HSE predicts that P-site Ge (next to 3 B and 1 Ga) in GaB2P2Sb (P3m1) (1/8 substitution) has a calculated widest DOS gap near the Fermi level EF of 0.746 eV and a calculated energy gap between occupied and unoccupied states of 0.000 eV. HSE gives Cd substituting for Ag in LaAgOSe (P4/nmm) (1 in 8) (remark: doubtful: it includes the strain energy of another functional's geometry) a ΔE_sub of 1.1 eV. BEEF-vdW predicts that a neutral Mn vacancy defect in NaCuMnSe2 (Cm) (supercell size: 30 atoms, reference: pure elements) (remark: doubtful: it includes the strain energy of another functional's geometry) has a defect formation energy of 0.8 eV. GGA-PBEsol predicts that neutral antisite Zn on the Si sublattice in IrRhZnSi (F-43m) (simulation box of 64 atoms) has an electronic DOS in a window of about ±0.4 eV centered on the Fermi energy of 0.405 states/eV per atom. r²SCAN predicts that a neutral Zr vacancy defect (site 2 of 2) in Zr4AlC2Sb (P-6m2) (simulation box of 32 atoms) has an average outward displacement of the defect's nearest neighbors of 0.122 Å and a maximum host-atom displacement of 0.244 Å. WC predicts that TiMnTe8 (P422) (remark: doubtful: it includes the strain energy of another functional's geometry) has an energy relative to the composition-weighted average of TiTe4 and MnTe4 in their P4/mcc forms of 10.07 meV atom⁻¹. GGA-PBEsol gives Sr2CuGe2 (C2/m) an electronic DOS in a window of about ±0.2 eV centered on the Fermi energy of 0.488 states/eV per atom, a G_Hill of 28.46 GPa, a Hill-averaged Young's modulus of 71.07 GPa, a Poisson's ratio (Voigt–Reuss–Hill average) of 0.249, a vL (polycrystal) of 4.044 km s⁻¹ and a transverse sound velocity vt of the polycrystalline aggregate of 2.339 km s⁻¹. HSE gives SrCaMgPSb (Cc) a calculated widest DOS gap near the Fermi level EF of 1.493 eV and a calculated energy gap between occupied and unoccupied states of 1.493 eV. v2-sregTM predicts that a (110)-oriented surface of MgScCuZn (F-43m) (9.0 Å thick) (remark: doubtful) has an electronic DOS in a window of about ±0.2 eV centered on the Fermi energy of 0.538 states/eV per atom. optPBE-vdW predicts that a (10-10)-oriented surface of Fe7Co2 (P-3m1) (13.7 Å thick) has a net magnetization of 2.3 μB/atom. PBEsol+DMFT predicts that a (101)-oriented surface of Zr4NiP (P4/mcc) (4.1 Å thick) has a largest lasting magnetic moment of any d shell in the paramagnetic regime of 0.048 μ_B, a largest instantaneous d-electron local moment of 1.045 μ_B and a quasiparticle mass renormalization of 1.027. r2SCAN+rVV10 gives Si-site Fe in Ag2SiS3 (Cmc2_1) (1/6 substitution) a ΔE_sub of 1.4 eV. vdW-DF2 gives Ti4Ni4Ge3Si5 (Pm) an electronic DOS in a window of about ±0.4 eV centered on the Fermi energy of 0.664 states/eV per atom. GGA-PBEsol gives Sc2TeSe (R-3m) a ΔEf of -1.4 eV per atom. r²SCAN gives S substituting for Se in K2HgGeSe4 (I-42m) (1 in 16) a cell length a of 8.030 Å, a lattice parameter c of 6.911 Å, an average nearest-neighbor distance at the 2-coordinate dopant site of 2.450 Å and a change in average atomic volume of -0.628 %. GGA-PBEsol gives NiAgAl3 (R3m) an elastic stiffness coefficient c33 of 172.8 GPa, an elastic stiffness coefficient c44 of 50.50 GPa, a Poisson's ratio (Voigt–Reuss–Hill average) of 0.327, a vL (polycrystal) of 5.452 km s⁻¹, a transverse sound velocity vt of the polycrystalline aggregate of 2.766 km s⁻¹ and an elastic Debye temperature θD of 375.6 K.